At the HSE06+D3(BJ) level, W2SeS2Te (space group P1) shows an electron effective mass of 0.41 electron masses.

At the r²SCAN level, silver zinc aluminum sulfide (AgZn2AlS4) (space group I-42m) shows an electron effective mass of 0.22 electron masses.

At the r²SCAN level, Ba2PdH4 (space group I4/mmm) shows an electron effective mass of 0.64 electron masses.

According to GGA-PBEsol, lead magnesium selenide (PbMg4Se5) (space group Imm2) has an electron effective mass of 0.67 electron masses.

At the r²SCAN level, lanthanum yttrium scandium sulfide (La3YSc4S12) (space group Pm) shows an electron effective mass of 0.98 electron masses.

At the HLE17 level, copper gold indium sulfide (CuAuIn2S4) (space group I-4) shows an electron effective mass of 0.11 electron masses.

At the GGA-PBEsol level, rubidium potassium beryllium phosphide (Rb2K2BeP2) (space group R-3m) shows an electron effective mass of 0.29 electron masses.

According to r²SCAN, K2YO6Cl (space group Fm-3m) has an electron effective mass of 0.62 electron masses.

At the OFR2 level, CsRbAuI (space group F-43m) shows an electron effective mass of 0.41 electron masses.

At the GGA-PBEsol level, cesium potassium lead oxide (CsKPb2O3) (space group C2) shows an electron effective mass of 0.51 electron masses.

At the r2SCAN+SOC level, Ag2HfCl6 (space group R-3) shows an electron effective mass of 1.45 electron masses.

According to GGA-PBEsol, magnesium copper indium selenide (Mg2CuInSe4) (space group I-42m) has an electron effective mass of 0.10 electron masses.